DFT results

We ran r2SCAN meta-GGA on B8MgSc3 [P6/mmm, #191] (spin-orbit: if heavy) and found that its electrical resistivity of a square nanowire 8 nm wide at room temperature (r2SCAN, with any SOC correction) is 21.8 micro-ohm cm.
When Mo2PSi [P-6m2, #187] (spin-orbit: if heavy) is calculated with r2SCAN meta-GGA, the electrical resistivity of a square nanowire 8 nm wide at room temperature (r2SCAN, with any SOC correction) is 28.2 micro-ohm cm.
When AlB2-type zirconium diboride [P6/mmm, #191] (spin-orbit: if heavy) is calculated with r2SCAN meta-GGA, the electrical resistivity of a square nanowire 8 nm wide at room temperature (r2SCAN, with any SOC correction) is 29.1 micro-ohm cm.
When ordered Zr0.5Ti0.5N [R-3m, #166] (spin-orbit: if heavy) is calculated with r2SCAN meta-GGA, the electrical resistivity of a square nanowire 8 nm wide at room temperature (r2SCAN, with any SOC correction) is 28.3 micro-ohm cm.
We ran r2SCAN meta-GGA on RhRuScTi [F-43m, #216] (spin-orbit: if heavy) and found that its electrical resistivity of a square nanowire 8 nm wide at room temperature (r2SCAN, with any SOC correction) is 68.3 micro-ohm cm.
We ran r2SCAN meta-GGA on Ca7YPd8 [Pmm2] and found that its electrical resistivity of a square nanowire 8 nm wide at room temperature (r2SCAN, with any SOC correction) is 22.4 micro-ohm cm, its Drude scattering time τ at room temperature is 47.1 fs, its phonon-limited resistivity at 77 K from the Ziman formula (r2SCAN, including any spin-orbit correction) is 1.89 micro-ohm cm, its intraband plasma energy at the r2SCAN level is 3.35 eV, its temperature coefficient of the phonon-limited resistivity at room temperature (r2SCAN, with any spin-orbit correction) is 0.346 % per K and its r2SCAN electrical resistivity anisotropy ratio (max/min, including any SOC correction) is 2.29.
When Al3NiSr [I4mm, #107] (spin-orbit: if heavy) is calculated with r2SCAN meta-GGA, the electrical resistivity of a square nanowire 8 nm wide at room temperature (r2SCAN, with any SOC correction) is 28.2 micro-ohm cm.
When Al2Li6Si [P-3m1, #164] (spin-orbit: if heavy) is calculated with r2SCAN meta-GGA, the electrical resistivity of a square nanowire 8 nm wide at room temperature (r2SCAN, with any SOC correction) is 32.8 micro-ohm cm.
We ran r2SCAN meta-GGA on Ru2Si [Pnma, #62] and found that its electrical resistivity of a square nanowire 8 nm wide at room temperature (r2SCAN, with any SOC correction) is 35.0 micro-ohm cm, its Drude relaxation time at room temperature (r2SCAN, with any spin-orbit correction) is 9.4 fs, its phonon-limited resistivity at 77 K from the Ziman formula (r2SCAN, including any spin-orbit correction) is 5.24 micro-ohm cm, its ħω_p (r2SCAN, incl. any SOC correction) is 3.64 eV, its temperature coefficient of the phonon-limited resistivity at room temperature (r2SCAN, with any spin-orbit correction) is 0.376 % per K and its r2SCAN electrical resistivity anisotropy ratio (max/min, including any SOC correction) is 2.19.
We ran r2SCAN meta-GGA on Al2MgSc [P4/mmm, #123] (spin-orbit: if heavy) and found that its electrical resistivity of a square nanowire 8 nm wide at room temperature (r2SCAN, with any SOC correction) is 24.8 micro-ohm cm and its phonon-limited mass resistivity at room temperature is 20.7 μΩ cm g/cm³.
When GaSe3Y4 [Cmcm, #63] (spin-orbit: if heavy) is calculated with r2SCAN meta-GGA, the electrical resistivity of a square nanowire 8 nm wide at room temperature (r2SCAN, with any SOC correction) is 54.1 micro-ohm cm.
When La2O2Zn [I4/mmm, #139] is calculated with r2SCAN meta-GGA, the electrical resistivity of a square nanowire 8 nm wide at room temperature (r2SCAN, with any SOC correction) is 55.6 micro-ohm cm, the Drude relaxation time at room temperature (r2SCAN, with any spin-orbit correction) is 6.3 fs, the phonon-limited resistivity at 77 K from the Ziman formula (r2SCAN, including any spin-orbit correction) is 13.06 micro-ohm cm, the ħω_p (r2SCAN, incl. any SOC correction) is 3.45 eV, the temperature coefficient of the phonon-limited resistivity at room temperature (r2SCAN, with any spin-orbit correction) is 0.355 % per K and the electrical resistivity anisotropy ratio (max/min) is 5.06.
When Zr2B2C [R-3m] (spin-orbit: if heavy) is calculated with r2SCAN meta-GGA, the electrical resistivity of a square nanowire 8 nm wide at room temperature (r2SCAN, with any SOC correction) is 34.2 micro-ohm cm.
We ran r2SCAN meta-GGA on perovskite CaH3Ni (spin-orbit: if heavy) and found that its electrical resistivity of a square nanowire 8 nm wide at room temperature (r2SCAN, with any SOC correction) is 5.8 micro-ohm cm.
When Be3Co4Si [Im-3m, #229] (spin-orbit: if heavy) is calculated with r2SCAN meta-GGA, the electrical resistivity of a square nanowire 8 nm wide at room temperature (r2SCAN, with any SOC correction) is 13.7 micro-ohm cm.
We ran r2SCAN meta-GGA on CS2Sc3 [P-3m1, #164] (spin-orbit: if heavy) and found that its electrical resistivity of a square nanowire 8 nm wide at room temperature (r2SCAN, with any SOC correction) is 42.7 micro-ohm cm.